The 119Sn nuclear gamma resonance (NGR) spectrum of Ba2MgSnTe5 (Cmc21) was studied in r2SCAN+rVV10, where its isomer shift against CaSnO3 or SnO2 (Sn) equals 1.97 mm/s, its quadrupole splitting (Sn) equals -0.37 mm/s, its field gradient Vzz (Sn) equals 4.15 ×10²¹ V/m² and its field gradient's asymmetry (Sn) equals 0.62.
Within r2SCAN+rVV10, the 119Sn Mössbauer spectrum of Sn(IO3)4 (P-1) is found to have an isomer shift against CaSnO3 or SnO2 (Sn) of 0.02 mm/s, a quadrupole splitting (Sn) of 0.48 mm/s, a field gradient Vzz (Sn) of -5.68 ×10²¹ V/m² and a field gradient's asymmetry (Sn) of 0.35.
The 119Sn nuclear gamma resonance (NGR) spectrum of Sc5Sn2As (I4/mcm) was studied in r2SCAN, where its isomer shift against CaSnO3 or SnO2 (Sn) equals 1.81 mm/s, its quadrupole splitting (Sn) equals -1.01 mm/s, its field gradient Vzz (Sn) equals 11.0 ×10²¹ V/m² and its field gradient's asymmetry (Sn) equals 0.81.
The 119Sn nuclear gamma resonance (NGR) spectrum of Ti6InSn (Amm2) was studied in r2SCAN, where its isomer shift against CaSnO3 or SnO2 (Sn) equals 1.50 mm/s, its quadrupole splitting (Sn) equals -0.19 mm/s, its field gradient Vzz (Sn) equals 2.21 ×10²¹ V/m² and its field gradient's asymmetry (Sn) equals 0.47.
The 119Sn nuclear gamma resonance (NGR) spectrum of Mg3Pt12Sn (P4/mmm) was studied in r2SCAN, where its isomer shift against CaSnO3 or SnO2 (Sn) equals 1.50 mm/s, its quadrupole splitting (Sn) equals -0.17 mm/s, its field gradient Vzz (Sn) equals 2.10 ×10²¹ V/m² and its field gradient's asymmetry (Sn) equals 0.00.
The 119Sn nuclear gamma resonance (NGR) spectrum of Tl5Sn3Br12 (P-62m) was studied in r2SCAN+rVV10, where its isomer shift against CaSnO3 or SnO2 (Sn) equals 3.85 mm/s, its quadrupole splitting (Sn) equals -0.32 mm/s, its field gradient Vzz (Sn) equals 3.41 ×10²¹ V/m² and its field gradient's asymmetry (Sn) equals 0.86.
The 119Sn nuclear gamma resonance (NGR) spectrum of Sc3RhGaAl2Sn2 (Amm2) was studied in r2SCAN, where its isomer shift against CaSnO3 or SnO2 (Sn) equals 1.72 mm/s, its quadrupole splitting (Sn) equals 0.95 mm/s, its field gradient Vzz (Sn) equals -11.0 ×10²¹ V/m² and its field gradient's asymmetry (Sn) equals 0.44.
Within r2SCAN, the 119Sn Mössbauer spectrum of Ba2Ag4In3Sn (P-4m2) is found to have an isomer shift against CaSnO3 or SnO2 (Sn) of 2.14 mm/s, a quadrupole splitting (Sn) of 1.17 mm/s, a field gradient Vzz (Sn) of -14.1 ×10²¹ V/m² and a field gradient's asymmetry (Sn) of 0.00.
Within r2SCAN, the 119Sn nuclear gamma resonance (NGR) spectrum of KNa2SnF8 (P2/m) is found to have an isomer shift against CaSnO3 or SnO2 (Sn) of -0.30 mm/s, a quadrupole splitting (Sn) of -0.27 mm/s, a field gradient Vzz (Sn) of 2.93 ×10²¹ V/m² and a field gradient's asymmetry (Sn) of 0.84.
Within r2SCAN, the 119Sn nuclear gamma resonance (NGR) spectrum of CaInSn (P63/mmc) is found to have an isomer shift against CaSnO3 or SnO2 (Sn) of 2.00 mm/s, a quadrupole splitting (Sn) of 0.47 mm/s, a field gradient Vzz (Sn) of -5.68 ×10²¹ V/m² and a field gradient's asymmetry (Sn) of 0.00.
The 119Sn Mössbauer spectrum of Rb2U2SnSe6 (C2/m) was studied in r2SCAN+rVV10, where its isomer shift against CaSnO3 or SnO2 (Sn) equals 3.88 mm/s, its quadrupole splitting (Sn) equals 0.17 mm/s, its field gradient Vzz (Sn) equals -2.01 ×10²¹ V/m² and its field gradient's asymmetry (Sn) equals 0.34.
The 119Sn nuclear gamma resonance (NGR) spectrum of NbV4Sn (F-43m) was studied in r2SCAN, where its isomer shift against CaSnO3 or SnO2 (Sn) equals 1.20 mm/s and its quadrupole splitting (Sn) equals 0.00 mm/s.
The 119Sn Mössbauer spectrum of Ba2Au4SnGe3 (P-4m2) was studied in r2SCAN, where its isomer shift against CaSnO3 or SnO2 (Sn) equals 2.16 mm/s, its quadrupole splitting (Sn) equals 1.11 mm/s, its field gradient Vzz (Sn) equals -13.4 ×10²¹ V/m² and its field gradient's asymmetry (Sn) equals 0.00.
The 119Sn nuclear gamma resonance (NGR) spectrum of Ca4GaSn (C2/c) was studied in r2SCAN, where its isomer shift against CaSnO3 or SnO2 (Sn) equals 1.88 mm/s, its quadrupole splitting (Sn) equals -1.15 mm/s, its field gradient Vzz (Sn) equals 13.6 ×10²¹ V/m² and its field gradient's asymmetry (Sn) equals 0.33.
The 119Sn nuclear gamma resonance (NGR) spectrum of Ba3SnN (P63/mmc) was studied in r2SCAN+rVV10, where its isomer shift against CaSnO3 or SnO2 (Sn) equals 2.06 mm/s, its quadrupole splitting (Sn) equals -0.34 mm/s, its field gradient Vzz (Sn) equals 4.11 ×10²¹ V/m² and its field gradient's asymmetry (Sn) equals 0.00.
The 119Sn nuclear gamma resonance (NGR) spectrum of C6H10Cl6N4Sn (P21/c) was studied in r2SCAN+rVV10, where its isomer shift against CaSnO3 or SnO2 (Sn) equals 0.67 mm/s, its quadrupole splitting (Sn) equals -0.23 mm/s, its field gradient Vzz (Sn) equals 2.80 ×10²¹ V/m² and its field gradient's asymmetry (Sn) equals 0.28.
The 119Sn nuclear gamma resonance (NGR) spectrum of LaRh2SnAs (P4/nmm) was studied in r2SCAN, where its isomer shift against CaSnO3 or SnO2 (Sn) equals 1.69 mm/s, its quadrupole splitting (Sn) equals 0.31 mm/s, its field gradient Vzz (Sn) equals -3.69 ×10²¹ V/m² and its field gradient's asymmetry (Sn) equals 0.00.
The 119Sn nuclear gamma resonance (NGR) spectrum of MnPd3Sn (C2/c) was studied in r2SCAN, where its isomer shift against CaSnO3 or SnO2 (Sn) equals 1.42 mm/s, its quadrupole splitting (Sn) equals -0.23 mm/s, its field gradient Vzz (Sn) equals 2.63 ×10²¹ V/m² and its field gradient's asymmetry (Sn) equals 0.48.
Within r2SCAN, the 119Sn nuclear gamma resonance (NGR) spectrum of Sc3RuGa3Sn2 (P-62m) is found to have an isomer shift against CaSnO3 or SnO2 (Sn) of 1.78 mm/s, a quadrupole splitting (Sn) of 0.93 mm/s, a field gradient Vzz (Sn) of -11.3 ×10²¹ V/m² and a field gradient's asymmetry (Sn) of 0.00.
Within r2SCAN, the 119Sn Mössbauer spectrum of Rh2SnBi (Pmc21) is found to have an isomer shift against CaSnO3 or SnO2 (Sn) of 1.79 mm/s, a quadrupole splitting (Sn) of -1.02 mm/s, a field gradient Vzz (Sn) of 11.6 ×10²¹ V/m² and a field gradient's asymmetry (Sn) of 0.57.
Within r2SCAN+rVV10, the 119Sn Mössbauer spectrum of SnHPO4 (P21/c) is found to have an isomer shift against CaSnO3 or SnO2 (Sn) of 3.75 mm/s, a quadrupole splitting (Sn) of 1.73 mm/s, a field gradient Vzz (Sn) of -20.9 ×10²¹ V/m² and a field gradient's asymmetry (Sn) of 0.09.
The 119Sn nuclear gamma resonance (NGR) spectrum of SnTaS2 (P63/mmc) was studied in r2SCAN, where its isomer shift against CaSnO3 or SnO2 (Sn) equals 3.10 mm/s, its quadrupole splitting (Sn) equals -1.36 mm/s, its field gradient Vzz (Sn) equals 16.4 ×10²¹ V/m² and its field gradient's asymmetry (Sn) equals 0.00.
Within r2SCAN, the 119Sn nuclear gamma resonance (NGR) spectrum of LaGa2Sn (P4/mmm) is found to have an isomer shift against CaSnO3 or SnO2 (Sn) of 2.28 mm/s, a quadrupole splitting (Sn) of -1.53 mm/s, a field gradient Vzz (Sn) of 18.5 ×10²¹ V/m² and a field gradient's asymmetry (Sn) of 0.00.
Within r2SCAN, the 119Sn nuclear gamma resonance (NGR) spectrum of CaMgPtSn (Cmc21) is found to have an isomer shift against CaSnO3 or SnO2 (Sn) of 1.69 mm/s, a quadrupole splitting (Sn) of 0.42 mm/s, a field gradient Vzz (Sn) of -4.62 ×10²¹ V/m² and a field gradient's asymmetry (Sn) of 0.83.
The 119Sn nuclear gamma resonance (NGR) spectrum of Rb3Np3SnS8 (R-3m) was studied in r2SCAN+rVV10, where its isomer shift against CaSnO3 or SnO2 (Sn) equals 2.56 mm/s, its quadrupole splitting (Sn) equals -0.10 mm/s, its field gradient Vzz (Sn) equals 1.15 ×10²¹ V/m² and its field gradient's asymmetry (Sn) equals 0.75.
Within r2SCAN, the 119Sn nuclear gamma resonance (NGR) spectrum of Nb2AuSn (I4/mmm) is found to have an isomer shift against CaSnO3 or SnO2 (Sn) of 1.46 mm/s, a quadrupole splitting (Sn) of 1.33 mm/s, a field gradient Vzz (Sn) of -16.0 ×10²¹ V/m² and a field gradient's asymmetry (Sn) of 0.00.
Within r2SCAN+rVV10, the 119Sn Mössbauer spectrum of SrSnSe3 (P21/c) is found to have an isomer shift against CaSnO3 or SnO2 (Sn) of 1.55 mm/s, a quadrupole splitting (Sn) of 0.65 mm/s, a field gradient Vzz (Sn) of -7.67 ×10²¹ V/m² and a field gradient's asymmetry (Sn) of 0.34.
The 119Sn nuclear gamma resonance (NGR) spectrum of YMg14Sn (Amm2) was studied in r2SCAN, where its isomer shift against CaSnO3 or SnO2 (Sn) equals 2.11 mm/s, its quadrupole splitting (Sn) equals 1.62 mm/s, its field gradient Vzz (Sn) equals -19.1 ×10²¹ V/m² and its field gradient's asymmetry (Sn) equals 0.35.
Within r2SCAN, the 119Sn Mössbauer spectrum of EuCdSn (P63mc) is found to have an isomer shift against CaSnO3 or SnO2 (Sn) of 1.86 mm/s, a quadrupole splitting (Sn) of -0.12 mm/s, a field gradient Vzz (Sn) of 1.41 ×10²¹ V/m² and a field gradient's asymmetry (Sn) of 0.00.
Within r2SCAN, the 119Sn nuclear gamma resonance (NGR) spectrum of AuSnNb2S4 (P-3m1) is found to have an isomer shift against CaSnO3 or SnO2 (Sn) of 3.08 mm/s, a quadrupole splitting (Sn) of -1.18 mm/s, a field gradient Vzz (Sn) of 14.2 ×10²¹ V/m² and a field gradient's asymmetry (Sn) of 0.00.
The 119Sn nuclear gamma resonance (NGR) spectrum of La4SnTe2Se (P2/m) was studied in r2SCAN+rVV10, where its isomer shift against CaSnO3 or SnO2 (Sn) equals 1.98 mm/s, its quadrupole splitting (Sn) equals -0.10 mm/s, its field gradient Vzz (Sn) equals 1.17 ×10²¹ V/m² and its field gradient's asymmetry (Sn) equals 0.49.
Within r2SCAN, the 119Sn nuclear gamma resonance (NGR) spectrum of rhombohedral K2Sn2O3 (R-3m) is found to have an isomer shift against CaSnO3 or SnO2 (Sn) of 2.10 mm/s, a quadrupole splitting (Sn) of 1.85 mm/s, a field gradient Vzz (Sn) of -22.4 ×10²¹ V/m² and a field gradient's asymmetry (Sn) of 0.00.